Computed values

compound	system	method	remark	shortest distance from the molecule's Mo to the surface's Si [Å]	shortest distance from the molecule's Cl to the surface's Ti [Å]	shortest distance from the molecule's O to the surface's Ti [Å]	height of the precursor's Mo above the undisturbed layer's top heavy atom [Å]	net Bader charge of the adsorbed molecule [e]
clean (001) surface of C54-TiSi₂	MoO2Cl2 adsorbed on a full inhibitor layer of acetylacetone (enol) (bound by Hacac → C5H7O2* + H*; 2.6 per nm²), less one molecule per cell,, in-plane cell area 1.57 nm²	r²SCAN+rVV10	the slab has a lower form	2.60	2.37	1.81	-1.7	-1.38